Calculated properties

Within r²SCAN on r²SCAN+rVV10 geometries, a P atom (in a molecule with no bond to the surface; bonded to 3 O and C) of intact adsorbed BuPO3H2 on OH-terminated α-cristobalite SiO<sub>2</sub>(101) bearing 4.9 single Si–OH groups per square nanometer (0.61 nm⁻² coverage) is found to have a Bader atomic charge q(P) in the electronic ground state of 3.48 e, a Bader charge on P in the core-hole state, including the charge of the hole of 2.78 e and a Bader electron gain ΔN of the adsorbate in response to core ionization (overestimates the transferred charge) of 0.10. Within HSE06 ΔSCF on r²SCAN+rVV10 geometries, a surface Al atom (bonded to 2 F and 2 O, and to C of the adsorbate; 1.0 Å below the adsorbate-free surface's top heavy atom) beside intact adsorbed InMe3 on Al<sub>2</sub>O<sub>3</sub> (amorphous, 7.2 surface F per nm²) (0.90 nm⁻² coverage) (remark: its lab check passed, but had no case like this; one small patch, and a learned potential made the glass; the surface is metastable, as it has a lower form; its calibration, in a metal, may not carry over; at best metastable, as a reacted form is lower; a bond of the surface opens) is found to have an Al 2p3/2 core ionization energy (relative to the vacuum level of the surface with no adsorbate, calibrated using one experimental peak) of 81.02 eV. a freestanding (100)-oriented brookite (Pbca) TiO<sub>2</sub> film 6 cation layers thick (Miller indices based on a 9.2 × 5.4 × 5.1 Å unit cell, relaxed in-plane lattice constants, areas taken before relaxation, unpassivated) was studied in one-shot HSE06 on r²SCAN+rVV10 orbitals and geometries (remark: this method missed its lab check; the k-mesh can miss a band edge), where its ionisation potential from the bulk valence band maximum averaged over the two faces equals 8.80 eV. The reaction SiH2Cl* → SiHCl* + H* (decomposition of an adsorbed fragment; the group's H moves to a surface Ge atom that is three or more bonds from its site, and its Si atom bonds to a surface Ge atom that is three or more bonds from its site) at the two atoms of one dimer (Ge-SiH2Cl and Ge-Cl) on otherwise clean 1 ML Ge/Si(001)-(2×1) (2.36 nm² supercell) was studied in HSE06-D3(BJ)//r²SCAN+rVV10 (remark: r2SCAN+rVV10 missed its lab check on barriers; a lower path may exist; a state with two lone dangling bonds may have a lower, spin-polarized form), where its ΔE‡ equals 2.22 eV.